Formula; System; Method; Remark; Strongest-binding-site segregation energy, relative to the most stable site in bulk Cu (negative if bound) [eV]
hydrogen-containing Σ = 3 (111)[11̄0] symmetrical tilt (coherent twin) boundary in face-centred cubic Cu; boundary loaded with 1.51 solute atoms per nm²; DFT-r2SCAN; "this method missed its lab check; the solute's site lies off the boundary plane"; -0.01